Formula; Space group; Functional; Bare plasma frequency ωpl [eV]; rms electron group velocity at EF [×10⁵ m/s]; ρλ [×10⁻¹⁶ Ω m²]; Minimum plasma frequency [eV]; Drude plasma energy (maximum over directions) [eV]; Figure of merit ρλ along the optimal transport axis [×10⁻¹⁶ Ω m²]
La2MnSi2; C2/m; r2SCAN; 0.42; 1.62; 508; 0.33; 0.48; 431